DFT results

compound & system & method & remark & result \\
\hline
interstitial N at the coincidence interface of RuAl(110) with Ta-terminated WC-type TaN(0001) & most energetically favourable site, 1 impurity atom per 1.51 nm², cell matching 6:10, misorientation 24.7°, strain on TaN 1.6%/-0.5% & r²SCAN & an idealized interface, with no sites tried inside the TaN & closest N-Al separation at the solute atom 1.96 Å; closest N-Ru separation at the solute atom 1.98 Å; closest N-Ta separation at the solute atom 2.02 Å; Q_Bader(N solute) -1.72 e; Voronoi atomic volume of segregated N 9.4 Å^3 \\
interstitial N at the coincidence interface of Al3Sc(111) with N-terminated TiN(111) & most stable site, one solute atom per 0.87 nm², matched at 1:4 surface cells, rotated by 0°, TiN strained by -3.4% and -3.4% & r²SCAN & an idealized interface, with no sites tried inside the TiN & closest N-Al separation at the solute atom 1.80 Å; closest N-Sc separation at the solute atom 2.05 Å; Q_Bader(N solute) -2.35 e; Voronoi atomic volume of segregated N 10.3 Å^3 \\